[r²SCAN+rVV10] HfSn4SSe9, sheet (remark: doubtful): ionization energy = 6.16 eV
[HSE06] orthorhombic Hf2Pt2AlSb in Fdd2, #43, neutral Sb antisite on the Al site (Sb_Al), supercell size: 24 atoms: calculated maximum bandgap in the neighbourhood of the Fermi energy = 1.145 eV, calculated HOMO-LUMO gap = 0.000 eV
[LDA] CrB-type VB (100) surface, d_slab = 6.0 Å: density of states within about 0.2 eV of the Fermi energy = 0.823 states/eV per atom
[mBEEF] trigonal Ca3Pd9B2Sn in P-3m1, #164, Zr substitutional on Ca (Zr_Ca) (12-fold site), 1/6 substitution (remark: doubtful: it includes the strain energy of another functional's geometry): substitution energy E_sub = -0.25 eV
[HSE06] tetragonal Ti4CoZn3 (110) surface in P4/mmm, #123, d_slab = 4.3 Å (remark: doubtful): work function φ = 4.15 eV
[HSE06] tetragonal Ta2Pd18InGa3 in I4/mmm, #139 (remark: doubtful: it includes the strain energy of another functional's geometry): formation energy per atom = -0.65 eV atom⁻¹
[WC] tetragonal K2MgGeSe4 (100) surface in I-42m, #121, d_slab = 11.9 Å (remark: doubtful: it includes the strain energy of another functional's geometry): specific surface energy = 0.26 J m⁻²
[r2SCAN] orthorhombic CuCoTiSe4 in Imma, #74: density of states within about 0.4 eV of the Fermi energy = 0.381 states/eV per atom